[r2SCAN+rVV10] pristine Ta(110), Si atom (in SiH; bonded to H, and to 4 Ta of the surface) of reacted SiH2Cl2 (split into SiH (on Ta), H (on Ta) and 2 × Cl (on Ta)), adsorbate coverage of 0.81 per nm² (remark: other products may be lower): Si-H bond distance = 1.50 Å, minimum adsorbate–substrate bond length d(Si–Ta) = 2.51 Å, maximum Si–Ta bond distance to the substrate = 2.85 Å, vertical distance above the highest heavy atom of the adsorbate-free surface = 1.8 Å